First-principles data

1. Nb4N3 (I4/mmm): r²SCAN mean Bader charge of Nb 1.34 e, mean Bader charge of N -1.79 e